DFT results

When La2CeAlBr3 (P4/mmm) is calculated with r²SCAN+rVV10, the ΔHf is -1.5 eV atom⁻¹.

We ran r2SCAN on Al2O6Te (#58) and found that its ΔHf is -2.3 eV atom⁻¹.

When PPdRbSe4 (#140) is calculated with r²SCAN+rVV10, the ΔHf is -0.6 eV atom⁻¹.

We ran r2SCAN on the Ca-Mg-Ag compound Ca6MgAg (#139) and found that its ΔHf is -0.1 eV atom⁻¹.

When strontium silicide (Sr3Si4) (#71) is calculated with r2SCAN, the ΔHf is -0.5 eV atom⁻¹.

When CrF12Sb2 (#2) is calculated with r²SCAN+U+rVV10, the ΔHf is -2.5 eV atom⁻¹.

When Li2SrPuBr8 (P-1) is calculated with r²SCAN+U, the ΔHf is -1.8 eV atom⁻¹.

We ran r2SCAN on the Au-In-Bi compound Au8In2Bi (#2) and found that its ΔHf is -0.1 eV atom⁻¹.

We ran r²SCAN+U on copper iron fluoride (CuFeF6) (#148) and found that its ΔHf is -2.2 eV atom⁻¹.

We ran r2SCAN on the Ti-Pt-Cu compound Ti6Pt5Cu (#12) and found that its ΔHf is -0.8 eV atom⁻¹.

When BaCuTaSe4 (P21/m) is calculated with r²SCAN+rVV10, the ΔHf is -1.1 eV atom⁻¹.

We ran r²SCAN+rVV10 on sodium americium selenide (NaAmSe2) (#166) and found that its ΔHf is -1.7 eV atom⁻¹.

We ran r²SCAN+rVV10 on indium neptunium iodide (InNpI6) (#5) and found that its ΔHf is -1.0 eV atom⁻¹.

When the W-Mo-Pt compound WMoPt4 (#123) is calculated with r2SCAN, the ΔHf is -0.3 eV atom⁻¹.

We ran r2SCAN on CoPS (cobalt phosphosulfide) (#31) and found that its ΔHf is -0.6 eV atom⁻¹.

When the V-Ni compound V6Ni7 (#166) is calculated with r2SCAN, the ΔHf is -0.2 eV atom⁻¹.

We ran r²SCAN+rVV10 on CmH2At (#166) and found that its ΔHf is -0.9 eV atom⁻¹.

We ran r2SCAN on the Sr-In-Ga compound SrInGa3 (#63) and found that its ΔHf is -0.4 eV atom⁻¹.

We ran r2SCAN on hafnium zirconium platinum antimonide (Hf2ZrPt4Sb4) (#121) and found that its ΔHf is -1.0 eV atom⁻¹.

We ran r2SCAN on thallium zinc fluoride (TlZnF6) (#148) and found that its ΔHf is -1.9 eV atom⁻¹.

We ran r2SCAN on H4Mg7O24P6 (#2) and found that its ΔHf is -2.6 eV atom⁻¹.

We ran r2SCAN on gadolinium actinium oxide (GdAcO3) (#62) and found that its ΔHf is -3.7 eV atom⁻¹.

We ran r²SCAN+U on Mg(VO)2(PO4)2 (C2) and found that its ΔHf is -2.6 eV atom⁻¹.

We ran r2SCAN on the Y-Pt-Au compound YPtAu (#63) and found that its ΔHf is -1.0 eV atom⁻¹.

When yttrium platinum aluminum silicide (Y3PtAl3Si2) (#189) is calculated with r2SCAN, the ΔHf is -0.9 eV atom⁻¹.

When the Ti-Cr-Al compound TiCr2Al5 (#139) is calculated with r2SCAN, the ΔHf is -0.3 eV atom⁻¹.

When lanthanum manganese ruthenium silicide (La4Mn3RuSi4) (#115) is calculated with r2SCAN, the ΔHf is -0.6 eV atom⁻¹.

We ran r2SCAN on lanthanum rhodium zinc silicide (La2Rh4ZnSi3) (#115) and found that its ΔHf is -1.0 eV atom⁻¹.

When cesium thallium yttrium iodide (CsTl2YI6) (#146) is calculated with r²SCAN+rVV10, the ΔHf is -1.3 eV atom⁻¹.

We ran r2SCAN on yttrium nickel silicide (Y3Ni2Si4) (#12) and found that its ΔHf is -0.8 eV atom⁻¹.

We ran r²SCAN+rVV10 on AsCdCl6K (#149) and found that its ΔHf is -1.3 eV atom⁻¹.

When the V-W-Rh compound V5W4Rh (#123) is calculated with r2SCAN, the ΔHf is -0.1 eV atom⁻¹.